Simulation summary

SiO$_2$ in C2 by GGA-PBE → heat of formation -2.76 eV per atom; vs lab value: SiO2 (alpha, P3121): formation enthalpy = -910.94 kJ/mol (298 K)
CsIF$_2$ in R-3m by GGA-PBEsol → heat of formation -1.93 eV per atom